Calculated properties

orthorhombic NiCoZrHf (#38) was studied in DFT (PBEsol), where its density of states within about 0.2 eV of the Fermi level equals 0.790 states/eV per atom, its mean Fermi velocity equals 3.054 10⁵ m/s, its shear modulus (Hill average) equals 38.82 GPa, its Young's modulus (Hill average) equals 107.8 GPa, its Poisson's ratio (Hill average) equals 0.389 and its longitudinal speed of sound in a polycrystal equals 4.561 km/s.